DFT results

transition-state theory on ωB97M-V//r2SCAN+rVV10 gives the reaction C5H15N2Si* + H* → CH4 + C4H12N2Si* at a full inhibitor layer of tris(dimethylamino)(methyl)silane (bound by SiMe(NMe2)3 + H* → SiC5H15N2* + C2H7N; 1.8 per nm²) on amorphous Al2O3 film surface with an areal OH density of 7.2/nm² (1.11 nm² cell) (remark: r2SCAN+rVV10 missed its lab check on layers' densities and losses; one patch of a glass that a learned potential made; the slab has a lower form; with estimated vibrations) a log10 of the net rate per site in s⁻¹ at 150 °C, ignoring competing reactions of -5.8, a log10 of the net rate per site in s⁻¹ at 250 °C, ignoring competing reactions of -2.0, a log10 of the net rate per site in s⁻¹ at 350 °C, ignoring competing reactions of 0.5 and a log10 of the net rate per site in s⁻¹ at 450 °C, ignoring competing reactions of 2.4.